DFT results

- Ga3SeS2 [P-1]: rev-vdW-DF2 (remark: doubtful: it includes the strain energy of another functional's geometry) energy of mixing from GaS and GaSe in the R-3m structure 2.270 meV/atom